{"formula": "Ca-In-Al compound CaIn5Al", "sg": "P4/mmm", "xc": "r²SCAN", "energy above the convex hull [meV per atom]": 63}
{"formula": "UBi", "sg": "Pm-3m", "xc": "r²SCAN+rVV10", "energy above the convex hull [meV per atom]": 109}